Calculated properties

## Ga₂O₃ (amorphous), Ga atom (neighbours O at 1.84, 1.85, 1.86 and 1.95 Å; nearest metal Ga at 2.95 Å; 2.09 Å from the defect) at an O vacancy (charge +1; the missing O was bonded to 4 Ga; nearest metals Ga at 1.7 Å, Ga at 2.1 Å, Ga at 2.2 Å, Ga at 2.3 Å and Ga at 3.3 Å)
r2SCAN results
remark: a learned potential made the glass; this form is never the stable one in HSE06
local s spin magnetization inside the PAW sphere: 0.006 electrons
on-site p spin magnetisation within the PAW radius: 0.009 electrons
d spin density integrated over the atom's PAW sphere: 0.008 electrons

## a-In–Ga–Zn–O with cation ratio In:Ga:Zn = 1:3:2, Ga atom (neighbours O at 1.81, 1.82, 1.89 and 1.93 Å; nearest metal Ga at 2.98 Å; 4.7 Å from the defect) at an O vacancy (charge +1; the missing O was bonded to 2 Ga and 1 Zn; nearest metals Ga at 1.8 Å, Ga at 1.9 Å, Zn at 2.7 Å, Ga at 3.5 Å and Zn at 3.6 Å)
LAK on r2SCAN geometries results
remark: a learned potential made the glass; this form is never the stable one in HSE06
local s spin magnetization inside the PAW sphere: 0.001 electrons
on-site p spin magnetisation within the PAW radius: 0.002 electrons
d spin density integrated over the atom's PAW sphere: 0.001 electrons